First-principles data

| Compound | Symmetry | Case | Functional | Remark | Result |
|---|---|---|---|---|---|
| wurtzite aluminum nitride | P63mc, no. 186 | Ge–Ge defect pair (Ge_Al–Ge_Al), lowest-energy configuration for each charge state | HSE | not checked against measurements | formation energy relative to the unstrained crystal at -1.5% hydrostatic volume strain, defect charge 0 177 meV; formation energy relative to the unstrained crystal at +1.5% hydrostatic volume strain, defect charge 0 -175 meV; formation energy at -2% (001) biaxial strain relative to the unstrained crystal, q = 0 42 meV; formation energy at +2% (001) biaxial strain relative to the unstrained crystal, q = 0 -73 meV; change in defect formation energy at -1% strain under uniaxial stress along [100] for charge state 0, most favorable orientation -1 meV; change in defect formation energy at +1% strain under uniaxial stress along [100] for charge state 0, most favorable orientation -16 meV |
| alpha-aluminum oxide | R-3c, no. 167 | C–Cl defect pair (C_Al–Cl_O), lowest-energy configuration for each charge state | HSE | the supercell may bias an open shell's anisotropy; not checked against measurements | formation energy relative to the unstrained crystal at -1.5% hydrostatic volume strain, charge +1, Fermi energy at the valence band edge 255 meV; formation energy relative to the unstrained crystal at +1.5% hydrostatic volume strain, charge +1, Fermi energy at the valence band edge -260 meV; formation enthalpy change of the defect in charge state +1 with -2% equibiaxial strain in the (001) plane, Fermi energy at the valence-band edge 629 meV; formation enthalpy change of the defect in charge state +1 with +2% equibiaxial strain in the (001) plane, Fermi energy at the valence-band edge -479 meV; ΔE_form (-1% strain, uniaxial stress ∥ [100], q = +1, EF at VBM, most stable orientation) 65 meV; ΔE_form (+1% strain, uniaxial stress ∥ [100], q = +1, EF at VBM, most stable orientation) -124 meV |
| monoclinic ZrO2 | P21/c | Ti on Zr's site next to Y on Zr's site, in its lowest form at each charge | HSE | the pair may not be bound; the supercell may bias an open shell's anisotropy; not checked against measurements | formation energy relative to the unstrained crystal at -1.5% hydrostatic volume strain, charge -2, Fermi energy at the valence band edge 108 meV; formation energy relative to the unstrained crystal at +1.5% hydrostatic volume strain, charge -2, Fermi energy at the valence band edge -78 meV; formation enthalpy change of the defect in charge state -2 with -2% equibiaxial strain in the (001) plane, Fermi energy at the valence-band edge 332 meV; formation enthalpy change of the defect in charge state -2 with +2% equibiaxial strain in the (001) plane, Fermi energy at the valence-band edge -242 meV; ΔE^f (q = -2, EF = Ev, σ ∥ [100], ε = -1%) 95 meV; ΔE^f (q = -2, EF = Ev, σ ∥ [100], ε = +1%) -94 meV |
| ordered Hf0.5Zr0.5O2 | Pc, no. 7 | Mg–Si defect pair (Mg_Hf–Si_Hf), ordered alloy, ground-state structure in each charge state | HSE | not checked against measurements | formation energy relative to the unstrained crystal at -1.5% hydrostatic volume strain, charge -2, Fermi energy at the valence band edge 142 meV; formation energy relative to the unstrained crystal at +1.5% hydrostatic volume strain, charge -2, Fermi energy at the valence band edge -147 meV; formation enthalpy change of the defect in charge state -2 with -2% equibiaxial strain in the (001) plane, Fermi energy at the valence-band edge 202 meV; formation enthalpy change of the defect in charge state -2 with +2% equibiaxial strain in the (001) plane, Fermi energy at the valence-band edge -363 meV; ΔE^f (q = -2, EF = Ev, σ ∥ [100], ε = -1%) 22 meV; ΔE^f (q = -2, EF = Ev, σ ∥ [100], ε = +1%) -43 meV |
| zinc-blende gallium(III) arsenide | - | As–Be defect pair (As_Ga–Be_Ga), lowest-energy configuration for each charge state | HSE | - | formation energy relative to the unstrained crystal at -1.5% hydrostatic volume strain, charge +1, Fermi energy at the valence band edge -63 meV; formation energy relative to the unstrained crystal at +1.5% hydrostatic volume strain, charge +1, Fermi energy at the valence band edge 59 meV; change in defect formation energy at -2% biaxial strain in the (001) plane, most favorable orientation, charge state +1, Fermi level at the VBM -29 meV; change in defect formation energy at +2% biaxial strain in the (001) plane, most favorable orientation, charge state +1, Fermi level at the VBM 220 meV; ΔE_form (-1% strain, uniaxial stress ∥ [110], q = +1, EF at VBM, most stable orientation) 33 meV; ΔE_form (+1% strain, uniaxial stress ∥ [110], q = +1, EF at VBM, most stable orientation) 54 meV |
| o-hafnia | Pca21, no. 29 | La–N defect pair (La_Hf–N_O), lowest-energy configuration for each charge state | HSE | the supercell may bias an open shell's anisotropy; not checked against measurements | formation energy relative to the unstrained crystal at -1.5% hydrostatic volume strain, charge +1, Fermi energy at the valence band edge 328 meV; formation energy relative to the unstrained crystal at +1.5% hydrostatic volume strain, charge +1, Fermi energy at the valence band edge -327 meV; formation enthalpy change of the defect in charge state +1 with +2% equibiaxial strain in the (001) plane, Fermi energy at the valence-band edge -491 meV; ΔE^f (q = +1, EF = Ev, σ ∥ [100], ε = -1%) 117 meV; ΔE^f (q = +1, EF = Ev, σ ∥ [100], ε = +1%) -116 meV |
| diamond cubic silicon | - | S–N defect pair (S_Si–N_i), lowest-energy configuration for each charge state | HSE | - | formation energy relative to the unstrained crystal at -1.5% hydrostatic volume strain, charge +1, Fermi energy at the valence band edge 96 meV; formation energy relative to the unstrained crystal at +1.5% hydrostatic volume strain, charge +1, Fermi energy at the valence band edge -97 meV; change in defect formation energy at -2% biaxial strain in the (001) plane, most favorable orientation, charge state +1, Fermi level at the VBM 86 meV; change in defect formation energy at +2% biaxial strain in the (001) plane, most favorable orientation, charge state +1, Fermi level at the VBM -96 meV; ΔE_form (-1% strain, uniaxial stress ∥ [110], q = +1, EF at VBM, most stable orientation) 42 meV; ΔE_form (+1% strain, uniaxial stress ∥ [110], q = +1, EF at VBM, most stable orientation) -96 meV |
| 3C-SiC | F-43m | Ag on Si's site, in its lowest form at each charge | HSE | not checked against measurements | formation energy relative to the unstrained crystal at -1.5% hydrostatic volume strain, defect charge 0 189 meV; formation energy relative to the unstrained crystal at +1.5% hydrostatic volume strain, defect charge 0 -185 meV; formation energy relative to the unstrained crystal at -2% biaxial strain in the (001) plane, most stable orientation, defect charge 0 313 meV; formation energy relative to the unstrained crystal at +2% biaxial strain in the (001) plane, most stable orientation, defect charge 0 -345 meV; change in defect formation energy at -1% strain under uniaxial stress along [110] for charge state 0, most favorable orientation 84 meV; change in defect formation energy at +1% strain under uniaxial stress along [110] for charge state 0, most favorable orientation -90 meV |